Crystal; Symmetry; System; Functional; Remark; Result
PbZnTe2; R3m, no. 160; -; rVV10; -; energy of formation -0.23 eV/atom
C2H12F6N2Si; C2/c; at 3 GPa; r2SCAN+D3(BJ); -; "density 1.989 g/cm³; mean distance to the nearest neighbour 1.246 Å; shortest distance from Si to its first shell of neighbours 1.661 Å; longest distance from Si to its first shell of neighbours 1.719 Å; change in volume -16.30 %"
Nb4Mo3Ni2; P-3m1, no. 164; -; hybrid DFT (HSE06); -; calculated band gap 0.00 eV
KVHFBr2; Pmmm; -; DFT-PBEsol; -; volume 20.7 Å³/atom
Ru3Co2Ga5; R-3m, no. 166; -; MACE-MPA-0 (machine-learned potential); -; energy of formation -0.30 eV/atom
ordered Ga2Te0.75Se0.25; Amm2, no. 38; -; MACE-MPA-0 (machine-learned potential); without LO-TO splitting; top optical phonon 128 cm-1
Ni4Au2Ag3; C2/m, no. 12; -; hybrid DFT (HSE06); -; net moment 0.44 μB/atom
Pb2Se3; C2/c, no. 15; -; GFN1-xTB (tight binding); doubtful: it relaxed to a cell whose proportions differ from the given one's by over 8%; volume 25.6 Å³/atom
Pd2CuAuZn; Cmcm; on the lattice of Pd2AgAuZn; hybrid DFT (HSE06); -; density of states within about 0.2 eV of the Fermi level 0.234 states/eV per atom
Ga2SbBi; P-4m2; -; DFT (LDA); -; "elastic constant C44 33.22 GPa; Poisson's ratio (Hill average) 0.273; longitudinal speed of sound in a polycrystal 3.588 km/s; transverse speed of sound in a polycrystal 2.005 km/s; elastic Debye temperature 214.5 K"
RuCoAg2Al6; P3m1, no. 156; ε_biax = -3.6% in the (10-10) plane; DFT (r2SCAN); -; "lattice constant c 9.991 Å; density 5.891 g/cm³; mean distance to the nearest neighbour 2.430 Å; shortest distance from Al to its first shell of neighbours 2.375 Å; longest distance from Al to its first shell of neighbours 2.856 Å; strain normal to the (10-10) plane 3.033 %"
MnFe4Al3; P4/mmm, no. 123; uniaxial [001] strain of +2%; hybrid DFT (HSE06); doubtful: the cell isn't fully relaxed; net moment 1.89 μB/atom
Hg2Cd4S3Se3; P3m1, no. 156; under 2 GPa pressure; DFT (r2SCAN); -; calculated smallest direct gap 0.464 eV
zinc molybdate (ZnMoO4); Cmcm, no. 63; -; PET-OMat-S (machine-learned potential); -; "shear modulus (Hill average) 29.68 GPa; Young's modulus (Hill average) 76.12 GPa; Poisson's ratio (Hill average) 0.282; longitudinal speed of sound in a polycrystal 4.656 km/s; transverse speed of sound in a polycrystal 2.564 km/s; elastic Debye temperature 354.6 K"
SrZnSi; P-6m2; -; SCAN+rVV10; -; volume 23.6 Å³/atom
SrCaO4; C2; -; mBJ; -; mean electron mass 1.32 m_e
PbFe4As10O22; P-1, no. 2; ε_biax = -1% in the (001) plane; r2SCAN+rVV10; not the ground state; net moment 0.54 μB/atom
ZnTlGaSe2Te2; C2; -; PET-OMat-S (machine-learned potential); -; lowest optical phonon at the zone centre (negative if imaginary) 46.24 cm⁻¹
GdPdBi; P42/mmc; -; PBEsol+DMFT; -; "largest lasting moment of a d shell in the paramagnet 0.000 μB; largest instantaneous moment of a d shell 0.730 μB; mass enhancement of the quasiparticles 1.004"
In4Ga2Te3Se3; P3m1, no. 156; under 4 GPa pressure; HSE06+D3; -; calculated smallest direct gap 1.071 eV
LaSiO; R-3m, no. 166; -; optB88-vdW; -; volume 20.5 Å³/atom
CoRh3As4S4; R3; -; DFT-PBEsol; -; calculated smallest direct gap 1.323 eV
C2H4O2SSe; Pc, no. 7; under 1.5 GPa pressure; HSE06+D3(BJ); -; calculated band gap 4.19 eV
NdNb2Al4; I4/mmm, no. 139; -; PET-OMat-S (machine-learned potential); -; bulk modulus 101 GPa